chlorine interstitial (Cl_i) in low-density amorphous InGaZnO4, density 4.75 g/cc, E_F = E_CBM, with respect to ½Cl2, site geometry at charge -1: chloride ion, d(Cl–Zn) = 2.39 Å, d(Cl–In) = 2.54 Å
functional: HSE06
remark: a learned potential made the glass; not checked against measurements; one site in one model; includes a lasting rearrangement of the glass
E_form, charge state -1: -2.48 eV

NO on Rh(111)
functional: rev-vdW-DF2
ΔZPE of adsorption: 0.07 eV
q_ads (Bader): -0.48 e
work function change upon adsorption at one adsorbate per 1.01 nm²: 0.21 eV
highest harmonic wavenumber of the adsorbate: 1485 cm^-1

individual Mo adatom on Cu(100) in the presence of 0.25 ML of coadsorbed N
functional: RPBE
remark: the same calculation in r2SCAN+rVV10 missed its lab check on metal adatoms; the adatom is metastable, as it's lower once it enters or rearranges the surface; the added element's arrangement is assumed
E_b of the adatom relative to the free atom (negative = bound): -5.009 eV

amorphous Al2O3 with 7.2×10¹⁴ OH/cm², MoCl5 adsorbed on a full inhibitor layer of hexanethiol (bound by HexSH + OH* → C6H13S* + H2O; 4.5 per nm²), lateral cell area: 1.11 nm²
functional: transition-state theory on HSE06-D3(BJ)//r2SCAN+rVV10
remark: not checked against measurements; its electronic state is in doubt; one patch of a glass that a learned potential made; the adsorbed precursor has a lower state, perhaps behind a barrier; the slab has a lower form; with estimated vibrations
log10 of the molecular desorption rate constant in s⁻¹ at 250 °C: 12.4

Si-N bond-breaking reaction in wet etching of silicon nitride by aqueous F⁻ (cluster model Si(OH)3-NH2), microsolvated by 2 extra waters, 1 mol/L etchant, associative route, not the most favorable path found
functional: DLPNO-CCSD(T)/CBS//B3LYP-D4 plus ωB97M-V/SMD solvation
remark: this method missed its lab check; ωB97M-V's Si-N barriers are far below those from measured etch rates
activation free energy at 25 °C (largest rise from the reactants or any earlier minimum): 37.2 kJ mol⁻¹

HI on Si-terminated tetragonal MoSi2(112)
functional: r2SCAN+rVV10//rev-vdW-DF2
remark: the same calculation in rev-vdW-DF2 missed its lab check; some starts fell apart, so it may be short-lived
adsorption energy E_ads (negative = bound): -0.34 eV

reaction Hacac* → acac* + H* on Al-terminated θ-CuAl2(001), Hacac: acetylacetone (enol), acac: acetylacetonate
functional: optB88-vdW//rev-vdW-DF2
remark: not checked against measurements; the surface itself rearranges
ΔE_rxn (species adsorbed separately): -1.00 eV

α-cristobalite SiO2(101) slab bearing 4.9 single silanols (≡Si-OH) per square nanometer of surface, band of the Si-O stretch of O bonded to Hf and Si (mixed with the Hf-O stretch of O bonded to Hf and Si; one mode per cell) at the reacting site after the step O-H* + HfBr4 → O-HfBr3* + HBr, lateral cell size 1.6 nm²
functional: rev-vdW-DF2
remark: such values missed their lab check in r2SCAN+rVV10; the product may have lower forms
harmonic vibrational wavenumber ν̃: 993 cm^-1